Computed values

## Nb3Mn [Cmmm]
HSE03 results
calculated Eg: 0.00 eV

## ZrGe5N8 [R-3m, #166]
PET-MAD-S 1.6+D3(BJ) (machine-learned potential) results
G_VRH: 146.4 GPa
E_VRH: 360.9 GPa
C11: 451.8 GPa
C12: 130.0 GPa
C13: 107.3 GPa
C33: 430.2 GPa

## SnZnIn2N4 [Pm, #6]
WC results
remark: doubtful: it includes the strain energy of another functional's geometry
E_f: -0.01 eV/atom

## Ga2Mg6N [Fm-3m, #225]
DFT-r2SCAN results
wavenumber of the lowest-lying optical phonon at the Brillouin zone centre (negative if imaginary): 82.29 1/cm

## Pt3Ti5 [P-4m2, #115]
PET-MAD-S 1.6 (machine-learned potential) results
atomic volume: 15.6 Å^3/atom

## BaMg2AgAu [I4mm]
PET-OMat-S (machine-learned potential) results
wavenumber of the lowest-lying optical phonon at the Brillouin zone centre (negative if imaginary): 65.11 1/cm

## LiPtGa2 [Fm-3m]
DFT-PBEsol results
D(E) averaged from about 0.2 eV below to about 0.2 eV above EF: 0.226 states/eV per atom
average electron speed at the Fermi level: 10.74 10⁵ m/s
G_VRH: 37.09 GPa
E_VRH: 100.8 GPa
C11: 136.3 GPa
C12: 110.0 GPa

## ZnNa4As2 [R-3m, #166], -2.4% biaxial strain in the (0001) plane
DFT-r2SCAN results
strain energy: 5.685 meV atom⁻¹
mean in-plane stress (negative in compression): -1.491 GPa

## HfTi3S3Se5 [P3m1]
PBEsol+DMFT results
calculated Eg: 0.00 eV

## GeSi10C [P3m1, #156], +1.5% biaxial strain in the (11-20) plane
MACE-MPA-0 (machine-learned potential) results
atomic volume: 19.5 Å^3/atom

## cubic AlNaCs2F6 [Fm-3m, #225], +2% biaxial strain in the (001) plane, other dimensions held
DFT-PBEsol results
remark: without LO-TO splitting
highest Γ-point phonon frequency: 511 1/cm

## Sc2CuSn [P4/mmm]
DFT (LDA) results
D(E) averaged from about 0.2 eV below to about 0.2 eV above EF: 0.853 states/eV per atom
average electron speed at the Fermi level: 2.531 10⁵ m/s

## AsNO [Cc, #9], on the lattice of PNO
evGW0@r2SCAN results
calculated Eg^dir: 5.911 eV

## Ag4NaBr5 [I4/mmm, #139], on the lattice of NaAg4Cl5
DFT-PBEsol results
mean high-frequency relative permittivity: 6.215
n∞ (orientational average): 2.493
refractive index difference ne − no: -0.036

## ZrNiCuAl [P-3m1]
DFT-PBEsol results
E_f: -0.52 eV/atom

## Sn2AsS [R-3m]
SevenNet-0 (machine-learned potential) results
G_VRH: 21.64 GPa
E_VRH: 55.82 GPa
C11: 74.04 GPa
C12: 28.40 GPa
C13: 35.19 GPa
C33: 55.09 GPa

## Cd5S2Se2Te [I-4m2, #119]
DFT-HSE06 results
atomic volume: 28.7 Å^3/atom

## Zr2Ge [P4/nmm, #129]
DFT-PBEsol results
wavenumber of the lowest-lying optical phonon at the Brillouin zone centre (negative if imaginary): 107.4 1/cm

## Sn4SrSe5 [Immm, #71], -2% uniaxial strain along [010]
PET-OMAD-S (machine-learned potential) results
strain energy: 4.554 meV atom⁻¹
tension-positive uniaxial stress: -2.797 GPa

## Hg4MgS3Te2 [R3m, #160]
DFT (LDA) results
atomic volume: 28.0 Å^3/atom

## Pd3TeS4Se [R3]
optB88-vdW results
E_f: -0.34 eV/atom

## SnCuRu [P4/nmm, #129]
PET-MAD-S 1.6 (machine-learned potential) results
atomic volume: 15.4 Å^3/atom

## InB3Sb2As2 [Amm2]
TM results
atomic volume: 18.7 Å^3/atom

## NbTaIn2O8 [P2, #3], +1.5% biaxial strain in the (010) plane
DFT-PBEsol results
atomic volume: 12.2 Å^3/atom